{"compound": "Cs2NaInF6", "space_group": "Fm-3m, cubic", "method": "hybrid DFT (HSE06)", "computed band gap Eg [eV]": 7.82}
{"compound": "YIr5Si2", "space_group": "Immm, orthorhombic", "method": "DFT (r2SCAN)", "reflectance at a wavelength of 450 nm [%]": 50, "reflectance at a wavelength of 550 nm [%]": 54, "reflectance at a wavelength of 633 nm [%]": 55, "reflectance at a wavelength of 650 nm [%]": 55}
{"compound": "Fr2CuScCl6", "space_group": "Fm-3m, cubic", "method": "r2SCAN+rVV10", "Bader volume averaged over Fr sites [Å³]": 36.7, "Bader volume averaged over Cu sites [Å³]": 12.8, "Bader volume averaged over Sc sites [Å³]": 9.8, "Bader volume averaged over Cl sites [Å³]": 27.8}
{"compound": "BaIr2Sn2", "space_group": "P4/nmm", "method": "DFT (r2SCAN)", "volume-normalized absorption cross section of a small nanosphere in water (400–700 nm) [μm²/μm³]": 23, "volume-normalized absorption cross section of a small nanosphere in water (700–1350 nm) [μm²/μm³]": 5.9}
{"compound": "CsBa2BiO5", "space_group": "Immm, orthorhombic", "method": "DFT (r2SCAN)", "average Cs Bader charge [e]": 0.83, "average Ba Bader charge [e]": 1.55, "average Bi Bader charge [e]": 2.50, "average O Bader charge [e]": -1.29}
{"compound": "Sm2MnGa6", "space_group": "Fm-3m", "method": "DFT (r2SCAN)", "5d-projected local density of states at the Fermi level per eV per samarium atom": 0.36, "3d-projected local density of states at the Fermi level per eV per manganese atom": 0.36, "4s-projected local density of states at the Fermi level per eV per gallium atom": 0.024, "4p-projected local density of states at the Fermi level per eV per gallium atom": 0.15}
{"compound": "Ti3Cu2O", "space_group": "P4132, cubic", "method": "DFT (r2SCAN)", "average Ti Bader charge [e]": 1.18, "average Cu Bader charge [e]": -1.03, "average O Bader charge [e]": -1.48}
{"compound": "CaLaMnTiO6", "space_group": "Pc", "method": "r2SCAN+U", "stiffness coefficient c46 [GPa]": -33.4}
{"compound": "HfZrPdAg", "space_group": "P4mm", "method": "DFT (r2SCAN)", "bare Drude plasma energy [eV]": 4.21, "lowest bare plasma energy over all polarisations [eV]": 4.13, "lowest plasmon frequency [eV]": 12.36, "−Re(ε)/Im(ε) at a wavelength of 633 nm": 0.04, "solar absorptance of an opaque sample [%]": 43, "visible transmittance T_vis at a film thickness of 10 nm [%]": 25}
{"compound": "Y5RuCu4", "space_group": "P4/mmm, tetragonal", "method": "DFT (r2SCAN)", "reflectance at a wavelength of 450 nm [%]": 39, "reflectance at a wavelength of 550 nm [%]": 46, "reflectance at a wavelength of 633 nm [%]": 51, "reflectance at a wavelength of 650 nm [%]": 51}
{"compound": "Ca2N2At", "space_group": "C2/c, monoclinic", "method": "DFT (r2SCAN)", "electron effective mass along b [m_e]": 0.62, "effective mass of electrons at an angle of 18° to the crystallographic c axis [m_e]": 2.5, "effective electron mass at 18° to the a* axis [m_e]": 14}
{"compound": "Fr2NaCrH6", "space_group": "P-3m1, trigonal", "method": "DFT (r2SCAN)", "computed smallest direct band-gap energy Eg,dir [eV]": 3.25, "computed fundamental gap including spin–orbit effects [eV]": 3.20}
{"compound": "Na2CrO4", "space_group": "Cmcm, orthorhombic", "method": "hybrid DFT (HSE06)", "computed band gap Eg [eV]": 4.28}
{"compound": "Ba2LuCu3O6", "space_group": "P4/mmm", "method": "hybrid DFT (HSE06)", "size of the largest magnetic moment inside any copper atomic sphere [μ_B]": 0.67}
{"compound": "SrCo4B4", "space_group": "P42/n, tetragonal", "method": "DFT (r2SCAN)", "average Sr Bader charge [e]": 1.34, "average Co Bader charge [e]": 0.05, "average B Bader charge [e]": -0.38}
{"compound": "Ti2Cu2Ga3", "space_group": "Cmcm, orthorhombic", "method": "DFT (r2SCAN)", "net magnetic moment μ [μ_B/atom]": 0.00}
{"compound": "YHfCu6", "space_group": "Pmm2, orthorhombic", "method": "DFT (r2SCAN)", "bulk modulus [GPa]": 113}
{"compound": "Zn2(O2)F4", "space_group": "Cm, monoclinic", "method": "r2SCAN+rVV10", "m*e (∥ layers) [m_e]": 3.9, "conduction-band density-of-states effective mass [m_e]": 6.8, "effective density of states in the conduction band at 300 K [cm⁻³]": 4.4e+20, "splitting between the lowest CB and the next like-spin CB [eV]": 0.33, "effective mass of a hole (m*h) [m_e]": 9.2, "in-plane hole effective mass [m_e]": 6.2}
{"compound": "Ag3RhF7", "space_group": "Cm", "method": "hybrid DFT (HSE06)", "size of the largest magnetic moment inside any silver atomic sphere [μ_B]": 0.27, "size of the largest magnetic moment inside any fluorine atomic sphere [μ_B]": 0.20}
{"compound": "Na4Cu3FeO8", "space_group": "R-3m, rhombohedral", "method": "r2SCAN+U", "volume per atom [A^3/atom]": 10.2}
{"compound": "KRhSeS", "space_group": "R3m, rhombohedral", "method": "hybrid DFT (HSE06)", "computed band gap Eg [eV]": 2.02}
{"compound": "CsNp2F8", "space_group": "C2/m, monoclinic", "system": "237Np Mössbauer spectroscopy", "method": "DFT (r2SCAN)", "neptunium isomer shift referenced to NpAl2 [mm/s]": 15}
{"compound": "LiCuMgF6", "space_group": "P42nm, tetragonal", "method": "r2SCAN shifted to the HSE06 gap", "ordinary refractive index at 589 nm": 1.61, "refractive index at 589 nm for light polarized along c": 1.66}
{"compound": "CrZr6I12", "space_group": "R-3, rhombohedral", "method": "r2SCAN+rVV10", "conduction-band effective mass parallel to the ab plane [m_e]": 6.9, "electron effective mass along the c axis [m_e]": 0.91}